Computed values

crystal  space group  system  experiment  method  result
Sr2Cu2In  Immm  (011) surface  -  r2SCAN  surface energy γ 0.64 J/m²
PtSi<sub>3</sub>P<sub>2</sub>  P1  -  -  DD-RSH-CAM with spin-orbit coupling  calculated difference between the lowest direct and fundamental band gaps (E<sub>dir</sub> − E<sub>g</sub>) in DD-RSH-CAM 0.67 eV
wurtzite BeO  P63mc  -  formation enthalpy -610.9 kJ/mol (298 K)  r²SCAN0  formation enthalpy -3.04 eV/atom
ScGaTe<sub>3</sub>  Cmc2<sub>1</sub>  -  -  Boltzmann equation in r²SCAN+rVV10  off-diagonal fraction κ<sub>OD</sub>/κ<sub>L</sub> at 300 K (BTE, r2SCAN) 1.93 %; r2SCAN Boltzmann-transport lattice thermal conductivity anisotropy (highest/lowest direction) at 300 K 7.60; r2SCAN BTE phonon thermal conductivity κ<sub>ph</sub> in the direction of poorest heat conduction at 300 K 0.75 W/(m K); average phonon broadening relative to mode frequency at 300 K from the BTE with the r2SCAN functional 1.41 %; isotropic average of the lattice thermal conductivity tensor at 300 K (Boltzmann transport, r2SCAN meta-GGA) 3.34 W/(m K)